First-principles data

HS$_{2}$Sb (space group No. 12), +2.4% equibiaxial strain in (010) by HSE06+D3(BJ) => calculated minimum direct band gap 2.189 eV, ΔE vs. the undeformed cell 3.365 meV atom⁻¹, half-trace of the in-plane stress tensor (compression negative) 1.030 GPa
CdMg$_{5}$O$_{6}$ (space group No. 38) by PBEsol+D3(BJ) => calculated minimum direct band gap 2.357 eV